{"formula": "TmCr2Si2", "sg": "I4/mmm", "xc": "DFT-r2SCAN", "avg. Bader vol. (Tm) [Å³]": 15.3, "avg. Bader vol. (Cr) [Å³]": 13.2, "avg. Bader vol. (Si) [Å³]": 20.4}
{"formula": "FrS2AtO8", "sg": "C2/m", "xc": "DFT-r2SCAN", "avg. Bader vol. (Fr) [Å³]": 40.6, "avg. Bader vol. (S) [Å³]": 3.8, "avg. Bader vol. (At) [Å³]": 28.7, "avg. Bader vol. (O) [Å³]": 17.4}
{"formula": "Au8ZnGe2", "sg": "C2/m", "xc": "DFT-r2SCAN", "avg. Bader vol. (Au) [Å³]": 20.4, "avg. Bader vol. (Zn) [Å³]": 12.0, "avg. Bader vol. (Ge) [Å³]": 15.6}
{"formula": "Ir2Te3", "sg": "Pbcn", "xc": "DFT-r2SCAN", "avg. Bader vol. (Ir) [Å³]": 20.5, "avg. Bader vol. (Te) [Å³]": 23.8}
{"formula": "Pd3Pt3Ga2", "sg": "Pmmm", "xc": "DFT-r2SCAN", "avg. Bader vol. (Pd) [Å³]": 14.8, "avg. Bader vol. (Pt) [Å³]": 17.3, "avg. Bader vol. (Ga) [Å³]": 11.0}
{"formula": "Ba6BiP2I3", "sg": "C2/m", "xc": "r2SCAN+rVV10", "avg. Bader vol. (Ba) [Å³]": 30.8, "avg. Bader vol. (Bi) [Å³]": 58.6, "avg. Bader vol. (P) [Å³]": 45.9, "avg. Bader vol. (I) [Å³]": 56.3}
{"formula": "LiCdMnCl6", "sg": "P42nm", "xc": "r2SCAN+U", "avg. Bader vol. (Li) [Å³]": 3.7, "avg. Bader vol. (Cd) [Å³]": 16.3, "avg. Bader vol. (Mn) [Å³]": 9.7, "avg. Bader vol. (Cl) [Å³]": 30.0}
{"formula": "CsMgFe2Cl8", "sg": "P-1", "xc": "r2SCAN+U+rVV10", "avg. Bader vol. (Cs) [Å³]": 37.9, "avg. Bader vol. (Mg) [Å³]": 5.6, "avg. Bader vol. (Fe) [Å³]": 12.3, "avg. Bader vol. (Cl) [Å³]": 31.1}